Simulation summary

Ta2NbMoP4 (P3m1), +3% biaxial strain in the (0001) plane / WC / DOS within ~0.2 eV of E_F 0.289 states/eV per atom / energy relative to the unstrained structure 24.34 meV/atom / ⟨σ_∥⟩ (tension positive) 8.273 GPa